Calculated properties

We ran GGA-PBE on ZnMgO2 [R3m, #160] ((10-10) in-plane biaxial strain of +2%) and found that its lowest zone-center optical phonon frequency (negative if imaginary) is 114.5 cm⁻¹, its average electronic part of the relative permittivity is 3.873 and its polarization-averaged long-wavelength refractive index is 1.968. We ran PET-MAD-S 1.6 (machine-learned potential) on Cu2HgSiSe4 [I-4] and found that its lowest zone-center optical phonon frequency (negative if imaginary) is 37.30 cm⁻¹. When WZnO3 [R-3c, #167] is calculated with MACE-MPA-0 (machine-learned potential) (remark: doubtful: it relaxed to a cell whose proportions differ from the given one's by over 8%), the lowest zone-center optical phonon frequency (negative if imaginary) is -72.64 cm⁻¹. We ran PET-OMAD-S+D3(BJ) (machine-learned potential) on zinc-blende InP [F-43m, #216] ((001) in-plane biaxial strain of -1%) and found that its lowest zone-center optical phonon frequency (negative if imaginary) is 310.1 cm⁻¹. We ran GGA-PBE on In3GaP4 [P-43m] (on the lattice of In3GaAs4) (remark: doubtful) and found that its lowest zone-center optical phonon frequency (negative if imaginary) is 73.21 cm⁻¹. We ran MACE-MPA-0 (machine-learned potential) on Ir6TiScB [F-43m, #216] and found that its lowest zone-center optical phonon frequency (negative if imaginary) is 90.63 cm⁻¹. We ran PET-OMat-S (machine-learned potential) on InGa3Al2P6 [P-4m2] and found that its lowest zone-center optical phonon frequency (negative if imaginary) is 60.01 cm⁻¹. When Cs2IBr [Fm-3m, #225] ((001) in-plane biaxial strain of +1.6%) is calculated with SevenNet-0 (machine-learned potential), the lowest zone-center optical phonon frequency (negative if imaginary) is 27.70 cm⁻¹.